Computed values

compound; space group; case; functional; remark; result
ZrSiO4; I4_1/amd; La_Zr center, charge 0, spin 1/2, about C1 symmetry, nucleus: O with 1 Si at 1.59 Å, 1 Zr at 2.13 Å and 1 La at 2.46 Å, 2.43 Å from the atom with the most spin; DD-PBE0 on HSE06 geometries; the defect's images may have set the spin's place; "isotropic hyperfine parameter a for ¹⁷O -4.97 MHz; anisotropic ¹⁷O hyperfine coupling constant b (A∥ = a + 2b) -15.2 MHz; quadrupolar coupling constant χ of oxygen-17 3.48 MHz; local spin population from Voronoi analysis 0.083 electrons"
argutite (GeO2); -; Cu_Ge center, charge +1, spin 2, about C2v symmetry, nucleus: O with 3 Ge at 1.89 to 1.90 Å, 3.43 Å from the atom with the most spin, mean of 4 alike; hybrid DFT (HSE06); -; "isotropic hyperfine parameter a for ¹⁷O -0.71 MHz; anisotropic ¹⁷O hyperfine coupling constant b (A∥ = a + 2b) -1.41 MHz; quadrupolar coupling constant χ of oxygen-17 7.80 MHz; asymmetry parameter η 0.18; local spin population from Voronoi analysis 0.028 electrons; s-projected spin magnetization within the atom's PAW sphere 0.001 electrons"
β-Ga2O3; C2/m; C on O's site next to Si on Ga's site, charge 0, spin 1/2, on the Ga site with 4 O at a mean 1.84 Å and the O site with 3 Ga at a mean 1.87 Å, about C1 symmetry, nucleus: O with 1 Si at 1.68 Å and 2 Ga at 2.05 to 2.15 Å, 2.81 Å from the atom with the most spin; PBEsol on HSE06 geometries; -; "isotropic hyperfine parameter a for ¹⁷O -7.58 MHz; anisotropic ¹⁷O hyperfine coupling constant b (A∥ = a + 2b) -2.67 MHz; quadrupolar coupling constant χ of oxygen-17 -2.92 MHz; local spin population from Voronoi analysis 0.016 electrons"
hexagonal La2O3; P-3m1; N_O-N_O complex, charge +3, spin 1/2, on the O site with 4 La at a mean 2.39 Å and the O site with 4 La at a mean 2.39 Å, about Ci symmetry, nucleus: O with 4 La at 2.38 to 2.46 Å, 2.87 Å from the atom with the most spin, mean of 2 alike; DD-PBE0 on HSE06 geometries; -; "isotropic hyperfine parameter a for ¹⁷O -3.19 MHz; anisotropic ¹⁷O hyperfine coupling constant b (A∥ = a + 2b) -2.04 MHz; quadrupolar coupling constant χ of oxygen-17 -0.56 MHz; local spin population from Voronoi analysis 0.013 electrons"
alpha-Al2O3; R-3c; Zn_Al-Zn_Al complex, charge +1, spin 3/2, about C1 symmetry, nucleus: O with 2 Al at 1.87 to 1.95 Å and 2 Zn at 1.99 to 2.05 Å, with the most spin; r2SCAN on HSE06 geometries; "the ground state is unsure; in a test radical the isotropic part was over 25% off the all-electron value"; "isotropic hyperfine parameter a for ¹⁷O -13.7 MHz; anisotropic ¹⁷O hyperfine coupling constant b (A∥ = a + 2b) -17.8 MHz"
HfSiO4; I4_1/amd; Ti_Hf-Al_Si complex, charge 0, spin 1/2, about Cs symmetry, nucleus: O with 1 Si at 1.63 Å and 2 Hf at 2.11 to 2.29 Å, 2.85 Å from the atom with the most spin, mean of 2 alike; PBEsol on HSE06 geometries; -; "isotropic hyperfine parameter a for ¹⁷O -1.61 MHz; anisotropic ¹⁷O hyperfine coupling constant b (A∥ = a + 2b) -5.05 MHz; local spin population from Voronoi analysis 0.031 electrons"
cubic Y2O3; Ia-3; vanadium dopant on an Y site, charge -1, spin 3/2, on the Y site with 6 O at a mean 2.28 Å, about S6 symmetry, nucleus: O with 3 Y at 2.22 to 2.28 Å and 1 V at 2.27 Å, 2.27 Å from the atom with the most spin, mean of 6 alike; PBEsol on HSE06 geometries; -; "isotropic hyperfine parameter a for ¹⁷O 1.56 MHz; anisotropic ¹⁷O hyperfine coupling constant b (A∥ = a + 2b) 1.01 MHz; quadrupolar coupling constant χ of oxygen-17 -1.96 MHz; local spin population from Voronoi analysis 0.039 electrons"
wurtzite ZnO; -; S_O-Cu_Zn complex, charge +2, spin 1/2, about C1 symmetry, nucleus: O with 4 Zn at 1.94 to 1.99 Å, 5.43 Å from the atom with the most spin; PBEsol on HSE06 geometries; -; "isotropic hyperfine parameter a for ¹⁷O -8.93 MHz; anisotropic ¹⁷O hyperfine coupling constant b (A∥ = a + 2b) -3.32 MHz; quadrupolar coupling constant χ of oxygen-17 -0.80 MHz; local spin population from Voronoi analysis 0.022 electrons"
alpha-quartz SiO2; -; Os_Si center, charge -1, spin 3/2, about C2 symmetry, nucleus: O with 2 Si at 1.60 to 1.62 Å, 4.36 Å from the atom with the most spin, mean of 2 alike; PBEsol on HSE06 geometries; -; "isotropic hyperfine parameter a for ¹⁷O -0.64 MHz; anisotropic ¹⁷O hyperfine coupling constant b (A∥ = a + 2b) -0.18 MHz; quadrupolar coupling constant χ of oxygen-17 -4.71 MHz; local spin population from Voronoi analysis 0.003 electrons"
rutile TiO2; P4_2/mnm; Ir_Ti center, charge +1, spin 1, about D2h symmetry, nucleus: O with 1 Ir at 1.97 Å and 2 Ti at 1.97 to 1.99 Å, 1.97 Å from the atom with the most spin, mean of 4 alike; r2SCAN on HSE06 geometries; in a test radical the isotropic part was over 25% off the all-electron value; "isotropic hyperfine parameter a for ¹⁷O -6.14 MHz; anisotropic ¹⁷O hyperfine coupling constant b (A∥ = a + 2b) -7.86 MHz"
HfZrO4; Pc; Ga_Hf-Al_Zr complex, polar orthorhombic phase, Hf and Zr in alternate (001) planes, charge -1, spin 1/2, about C1 symmetry, nucleus: O with 1 Al at 1.95 Å and 1 Zr at 2.42 Å, with the most spin; DD-PBE0 on HSE06 geometries; this charge is never the stable one; "isotropic hyperfine parameter a for ¹⁷O -48.4 MHz; anisotropic ¹⁷O hyperfine coupling constant b (A∥ = a + 2b) -127 MHz; quadrupolar coupling constant χ of oxygen-17 -13.8 MHz; local spin population from Voronoi analysis 0.855 electrons"
m-HfO2; -; Ti_Hf-Sr_Hf complex, charge -1, spin 1/2, about C1 symmetry, nucleus: O with 1 Ti at 1.86 Å, 1 Hf at 2.12 Å, 1 O at 2.12 Å and 1 Sr at 2.50 Å, 2.12 Å from the atom with the most spin; hybrid DFT (HSE06); this charge is never the stable one; "isotropic hyperfine parameter a for ¹⁷O -60.2 MHz; anisotropic ¹⁷O hyperfine coupling constant b (A∥ = a + 2b) -61.0 MHz; quadrupolar coupling constant χ of oxygen-17 -5.42 MHz; asymmetry parameter η 0.63; local spin population from Voronoi analysis 0.376 electrons; s-projected spin magnetization within the atom's PAW sphere 0.010 electrons"
rutile SnO2; -; Ni_Sn center, charge -2, spin 1, about D2h symmetry, nucleus: O with 2 Sn at 1.99 to 2.01 Å and 1 Ni at 2.09 Å, 2.09 Å from the atom with the most spin, mean of 4 alike; DD-PBE0 on HSE06 geometries; -; "isotropic hyperfine parameter a for ¹⁷O -22.5 MHz; anisotropic ¹⁷O hyperfine coupling constant b (A∥ = a + 2b) -3.65 MHz; quadrupolar coupling constant χ of oxygen-17 6.16 MHz; local spin population from Voronoi analysis 0.034 electrons"
MgO; Fm-3m; Sc on Mg's site next to a vacancy of Mg, charge +1, spin 1, about C2v symmetry, nucleus: O with 6 Mg at 2.08 to 2.14 Å, 2.94 Å from the atom with the most spin, mean of 4 alike; PBEsol on HSE06 geometries; HSE06, which gave the structure, may spread the hole too far; "isotropic hyperfine parameter a for ¹⁷O -0.56 MHz; anisotropic ¹⁷O hyperfine coupling constant b (A∥ = a + 2b) -2.87 MHz; quadrupolar coupling constant χ of oxygen-17 -0.65 MHz; local spin population from Voronoi analysis 0.039 electrons"
baddeleyite (ZrO2); -; Ti_Zr-Ge_Zr complex, charge +1, spin 1/2, about C1 symmetry, nucleus: O with 1 Ti at 2.02 Å, 2 Zr at 2.23 to 2.35 Å and 1 O at 2.30 Å, with the most spin; PBEsol on HSE06 geometries; a lower, rearranged state exists; "isotropic hyperfine parameter a for ¹⁷O -35.8 MHz; anisotropic ¹⁷O hyperfine coupling constant b (A∥ = a + 2b) -86.4 MHz; quadrupolar coupling constant χ of oxygen-17 -7.66 MHz; local spin population from Voronoi analysis 0.569 electrons"
tetragonal SrTiO3; I4/mcm; Au on Ti's site, charge 0, spin 1/2, about C1 symmetry, nucleus: O with 1 Ti at 1.97 Å, 1 Au at 1.99 Å and 3 Sr at 2.59 to 2.91 Å, 1.99 Å from the atom with the most spin; r2SCAN on HSE06 geometries; "this charge is never the stable one; some of the distortion may be the host's own; in a test radical the isotropic part was over 25% off the all-electron value"; "isotropic hyperfine parameter a for ¹⁷O -13.7 MHz; anisotropic ¹⁷O hyperfine coupling constant b (A∥ = a + 2b) -4.10 MHz"